Calculated properties

[DFT (PBEsol)] zincblende ZnO with 8.33% Y and 4.17% charge-compensating vacancies on the cation sublattice, no applied stress, one SQS realization with cell contents Zn42Y4O48 (remark: the same calculation in HSE06 missed its lab check): computed energy gap (counting any defect levels) = 0.99 eV